First-principles data

Ca6STeSe4 (C2/m) / optPBE-vdW / calculated band gap: 1.98 eV
AsFeNi5 (P4/mmm, No. 123) / HSE06 (remark: doubtful: it includes the strain energy of another functional's geometry) / energy of formation: -0.20 eV/atom
Cu5CoPd3Pt (Pmm2) / PBEsol / volume: 12.7 Å³/atom
F6MoV (R-3, No. 148) / MVS / net moment: 0.63 μB/atom